DFT results

compound	space group	case	theory	remark	result
trigonal Co7GeSi	#156	-	SCAN	-	density of states within about 0.2 eV of the Fermi level 0.667 states/eV per atom; spin polarisation near the Fermi level -46.61 %; largest spin moment on one atom 1.869 μB
monoclinic MoP2	#12	-	optB88-vdW	-	density of states within about 0.2 eV of the Fermi level 0.242 states/eV per atom
trigonal Hf2ZrS5Te	#156	(0001)-plane biaxial strain: +2.4%, cell clamped out of plane	vdW-DF	doubtful	density of states within about 0.2 eV of the Fermi level 0.127 states/eV per atom
tetragonal MnFePtPd	#99	-	LDA	not the ground state	density of states within about 0.2 eV of the Fermi level 0.865 states/eV per atom; mean Fermi velocity 3.471 10⁵ m/s; spin polarisation near the Fermi level -27.07 %; largest spin moment on one atom 3.439 μB